Calculated properties

Calculations on an isolated pair of neutral Ag and Cs atoms (lowest electronic state found, the interaction energy over the bare nuclei's repulsion) with scalar-relativistic r²SCAN (remark: not checked against measurements) yield a screening function (2.4 Å apart) of -2.26e-05 and a screening function (2.6 Å apart) of -7.36e-05. Calculations on the gas-phase reaction WO2HBr → WO2 + HBr with PBE0-D3(BJ) (remark: not checked against measurements) yield a reaction enthalpy at 298 K of 377.4 kJ/mol and a reaction entropy at 298 K and 1 bar of 139 J/(mol K). With r²SCAN with HSE06 band edges, we obtain for Ru on Ga's site in wurtzite GaN (P63mc) (in the growth that favours it most, with chemical potentials relative to the elements of -0.79 eV for Ru and -0.27 eV for Ga) (remark: not checked against measurements) a formation energy with Fermi level at valence band top (charge +2) of 2.02 eV, a formation energy with Fermi level at valence band top (charge +1) of 2.73 eV, a formation energy with Fermi level at valence band top (charge -1) of 8.42 eV, a formation energy with Fermi level at valence band top (charge -2) of 12.26 eV and a formation energy with Fermi level in mid gap of 4.34 eV. With r²SCAN on r²SCAN+rVV10 geometries, we obtain for an F atom (bonded to C; one of 2 alike) of gaseous carbonyl fluoride (COF2) (free gas-phase molecule) a Bader charge of F (ground state) of -0.64 e and a Bader charge of F (with the core hole, counting its charge) of 0.09 e. Calculations on the O_i–H_i center in monoclinic zirconium dioxide (charge state -1) with r2SCAN meta-GGA yield a Bader charge of Zr (one atom 4.0 Å from the defect's centre) of 2.64 e and a Bader charge of O (one atom 4.3 Å from the defect's centre) of -1.36 e. Calculations on the recoil ejection of F from the surface of bare buckled-dimer Si(100)-p(2×2) + F (13.5 nm⁻²) (PKA: outermost F with 1 F–Si bond to the surface, direction: outward normal, cell: 1.18 nm², temperature: 0 K) with r²SCAN+rVV10 on r²SCAN geometries (remark: the same calculation in r2SCAN missed its lab check on differences between elements' cohesive energies) yield a frozen-atom removal energy (to take neutral F far away with every atom frozen) of 5.81 eV. Calculations on the gas-phase ion-pair formation e⁻ + LaMeCl2 → LaMeCl⁺ + Cl⁻ + e⁻ with B2GP-PLYP-D3(BJ)//ωB97X-D3(BJ) (remark: not checked against measurements) yield a thermochemical threshold energy at 0 K of 7.35 eV. Calculations on the Xe + Os system (two neutral atoms in free space) (lowest state found, E(AB) − E(A) − E(B)) with scalar-relativistic LDA (remark: not checked against measurements; lacks spin-orbit coupling, which matters here) yield an interaction energy (3.25 Å apart) of -0.194 eV. With optB88-vdW//rev-vdW-DF2, we obtain for SiCl2CH3* on Si-terminated t-MoSi2(112) (remark: the same calculation in rev-vdW-DF2 missed its lab check; some starts fell apart, so it may be short-lived) a formation energy (against CH4(g), SiH4(g), HCl(g) and H2(g)) of -2.71 eV. Calculations on an O atom (bonded to 2 In and 1 Zn; 2.74 Å from the defect) at an O vacancy holding two H (charge 0; as two H on metals; the missing O was bonded to 2 Ga and 1 Zn; nearest metals Ga at 1.7 Å, Zn at 2.0 Å, Ga at 2.0 Å, Ga at 3.1 Å and In at 3.4 Å) in amorphous In-Ga-Zn oxide (In:Ga:Zn = 1:3:2) with LAK on r²SCAN geometries (remark: such values missed their lab check; a learned potential made the glass) yield a quadrupole coupling C_Q of ¹⁷O of -1.74 MHz. With PBE0-D3(BJ)//ωB97X-D3(BJ), we obtain for the gas-phase insertion Al(CH3CH(CH3)O)(CH3)2 + SiH2 → Al(CH3CH(CH3)O)(SiH2CH3)(CH3) a reaction enthalpy at 298 K of -241.1 kJ/mol. With r²SCAN + a Boltzmann size-effect model, we obtain for CaPd5 (P6/mmm) (averaged over orientations, single crystal with fully diffuse surfaces) (remark: not checked against measurements; its bulk resistivity comes from a calculation that missed its lab check) a thin-film resistivity at 295 K (5 nm thick) of 31.1 μΩ cm, a thin-film resistivity at 295 K (10 nm thick) of 25.5 μΩ cm, a thin-film resistivity at 295 K (20 nm thick) of 22.6 μΩ cm and a thin-film resistivity at 295 K (50 nm thick) of 21.0 μΩ cm. Calculations on the gas-phase dissociative ionization e⁻ + ZnMe2(PMe3) → ZnMe(PMe3) + CH3⁺ + 2 e⁻ with ωB97M-V//ωB97X-D3(BJ) (remark: not checked against measurements) yield a thermochemical threshold energy at 0 K of 12.90 eV. With r²SCAN+rVV10//rev-vdW-DF2, we obtain for the CH/Mo(110) adsorption system (remark: the same calculation in rev-vdW-DF2 missed its lab check) a formation energy (against CH4(g) and H2(g)) of 0.16 eV. Calculations on a C atom (in a molecule with no bond to the surface; bonded to 3 H and C) of intact adsorbed BuOH on α-cristobalite SiO2(101) with 4.9 single silanols per nm² (coverage 0.61 per nm²) with HSE06 ΔSCF on r²SCAN+rVV10 geometries (remark: its lab check passed, but had no case like this) yield a core-level C 1s binding energy (from the vacuum level of the adsorbate-free surface, calibrated to one measured line) of 290.29 eV. Calculations on O segregated to the coincidence interface between Mo(001) and TiN(001) (solute coverage 1 atom per 0.79 nm², 8:9 coincidence cell, 45° rotation, TiN strained -0.7% and -0.7%) with r2SCAN meta-GGA (remark: not checked against measurements; an idealized interface, with no sites tried inside the TiN) yield a segregation energy from an interstitial site in bulk Mo (negative if bound) (most stable site) of -2.67 eV. Calculations on Mo_3 cluster on 1L-WS2 (no reaction with the surface) with r²SCAN+rVV10 (remark: this method missed its lab check; the flat form isn't level) yield an energy of the heaped or upright form less the flat-lying form of -0.02 eV. With harmonic transition-state theory on optB88-vdW//rev-vdW-DF2, we obtain for the reaction RuCl(CO)2* → RuCl(CO)* + CO* on Al-terminated RuAl(100) (remark: the same calculation in rev-vdW-DF2 missed its lab check on barriers) a log10 of the forward rate constant in s⁻¹ (200 °C) of -4.6, a log10 of the forward rate constant in s⁻¹ (300 °C) of -1.7, a log10 of the forward rate constant in s⁻¹ (400 °C) of 0.3 and a log10 of the backward rate constant in s⁻¹ (300 °C, per site at unit coverages) of 7.9. With optB88-vdW//rev-vdW-DF2, we obtain for the surface dissociation step CH3C(CH3)NCCHN* + * → CH3C(CH2)NCCHN* + H* on Co/Si-terminated CoSi(100) (remark: not checked against measurements) a reaction energy (each species adsorbed separately) of 0.13 eV. With r²SCAN+rVV10, we obtain for the reaction Hf(NEtMe)4 → C12H31HfN4* + H* (by C-H scission; Hf(NEtMe)4 = tetrakis(ethylmethylamido)hafnium) at a full inhibitor layer of acetylacetone (enol) (bound by Hacac → C5H7O2* + ½ H2; 2.5 per nm²) on clean (0001) facet of Ru (supercell area of 1.57 nm²) (remark: not checked against measurements; a product has no bond to the surface, and might desorb; the inhibitors move aside, over an unknown barrier) a reaction energy (from the separated reactants to the adsorbed products) of -0.11 eV. With HSE06 (partly with r²SCAN force constants) + T-matrix and Boltzmann transport, we obtain for C on Mg's site in MgO (Fm-3m) (charge +2, C relaxed off the site, no free-carrier scattering) (remark: the same calculation in r2SCAN missed its lab check on dopants that give free carriers; the defect's scattering is probably a little low) a threshold defect concentration (lowering the lattice thermal conductivity at 300 K by 10%) of 1.8e+19 cm⁻³ and a threshold defect concentration (lowering the lattice thermal conductivity at 300 K by 50%) of 2.5e+20 cm⁻³. Calculations on 1/3[-12-10](10-10) slip in silicon carbide (P63mc, hexagonal) (cut through the narrow interlayer gap, 0.89 Å wide) with LDA on r²SCAN geometries (remark: not checked against measurements) yield a unstable stacking fault energy (relaxed only along the normal) of 4424 mJ/m². Calculations on CF2 on m-HfO2(-111) bearing 2.3 singly coordinated OH, 2.3 bridging OH and 2.3 molecular H2O per nm² (molecularly adsorbed at 0.76 per nm²) with r²SCAN+rVV10 (remark: at best metastable, as a reacted form is lower in r2SCAN+rVV10; a bond of the surface opens) yield a net Bader charge on the adsorbate of -0.19 e and a vacuum level shift on adsorption of 0.31 eV. With r2SCAN meta-GGA, we obtain for Si-doped wurtzite AlN with Si on 6.25% of cation sites and charge-compensating vacancies on 2.08% of cation sites ((0001) film, biaxial strain ε = 0%, one quasi-random cation arrangement in an Al44Si3N48 cell) (remark: not checked against measurements) a longitudinal sound speed along c at open circuit of 11.08 km/s.